According to r²SCAN+rVV10, Fr2NaLuI6 in Fm-3m, No. 225 has a heat of formation of -1.64 eV per atom.
At the r²SCAN+rVV10 level, FeC6H2O4N2·2H2O in P-1, No. 2 shows a heat of formation of -0.70 eV per atom.
At the r²SCAN level, CoNi8Rh4 in C2/m shows a heat of formation of 0.00 eV per atom.
According to r²SCAN+rVV10, NaIn2PaBr8 in P2/m, No. 10 has a heat of formation of -1.28 eV per atom.
At the r²SCAN level, CaBi2RhO6 in P2_1/c, No. 14 shows a heat of formation of -1.57 eV per atom.
At the r²SCAN level, Y2NiPt3Ga4 in P-4m2, No. 115 shows a heat of formation of -0.94 eV per atom.
According to r²SCAN, Mn4AlSnC2 in P-6m2, No. 187 has a heat of formation of -0.04 eV per atom.
According to r²SCAN, LaCu4Si3 in P4/mmm, No. 123 has a heat of formation of -0.36 eV per atom.
According to r²SCAN, CaLaIn2 in Fm-3m has a heat of formation of -0.62 eV per atom.
At the r²SCAN level, Cu6Zn8Ge in R-3, No. 148 shows a heat of formation of -0.03 eV per atom.
According to r²SCAN, Zn17In2 in R-3m, No. 166 has a heat of formation of 0.07 eV per atom.
At the r²SCAN level, BaGa2Sn2 in I4/mmm, No. 139 shows a heat of formation of -0.41 eV per atom.
At the r²SCAN level, Mg3In7 in C2/m shows a heat of formation of -0.08 eV per atom.
According to r²SCAN, WMo2Al in Ama2, No. 40 has a heat of formation of -0.20 eV per atom.
According to r²SCAN+U, Zn3Fe3(AsO4)4 in P2_1/c, No. 14 has a heat of formation of -1.55 eV per atom.
According to r²SCAN, Mg5Ag4Sn in P4/mmm, No. 123 has a heat of formation of -0.18 eV per atom.
At the r²SCAN level, Sr2PdZnGa2 in Ibam, No. 72 shows a heat of formation of -0.53 eV per atom.
According to r²SCAN+rVV10, C20H18N8NiS4 in P-1, No. 2 has a heat of formation of 0.07 eV per atom.
According to r²SCAN, Sr2Rh in Pnma, No. 62 has a heat of formation of -0.14 eV per atom.
At the r²SCAN+rVV10 level, K3DyBi2Se6 in C2/m shows a heat of formation of -1.30 eV per atom.
According to r²SCAN, Nb5VRh2 in P-4m2 has a heat of formation of -0.29 eV per atom.
According to r²SCAN, Mg5NiRh4 in P4/mmm, No. 123 has a heat of formation of -0.40 eV per atom.
At the r²SCAN level, Nb5GaGe2 in I4/mcm, No. 140 shows a heat of formation of -0.52 eV per atom.
At the r²SCAN+U level, Ba2GaWO6 in R-3m, No. 166 shows a heat of formation of -2.64 eV per atom.
At the r²SCAN level, NaCuZr2F11 in P-1, No. 2 shows a heat of formation of -3.48 eV per atom.
According to r²SCAN+U, V2O4F in Cc, No. 9 has a heat of formation of -2.44 eV per atom.
At the r²SCAN level, Ta2CoIrGe2 in Pm, No. 6 shows a heat of formation of -0.56 eV per atom.
At the r²SCAN level, LiCd4As3 in R-3m, No. 166 shows a heat of formation of -0.29 eV per atom.
At the r²SCAN level, Ba(SH)2 in Pnma, No. 62 shows a heat of formation of -1.11 eV per atom.
At the r²SCAN level, Cu2AsO4 in P-1 shows a heat of formation of -0.97 eV per atom.
According to r²SCAN+rVV10, K2Na4BiSb in P-6m2 has a heat of formation of -0.46 eV per atom.
According to r²SCAN+rVV10, GaGeSe3 in P-31m has a heat of formation of -0.42 eV per atom.